Hf2VPtN (space group P4/mmm); r2SCAN meta-GGA; hafnium 5d density of states at the Fermi energy per eV per hafnium atom 0.21; vanadium 3d density of states at the Fermi energy per eV per vanadium atom 0.14; platinum 5d density of states at the Fermi energy per eV per platinum atom 0.086; nitrogen 2p density of states at the Fermi energy per eV per nitrogen atom 0.018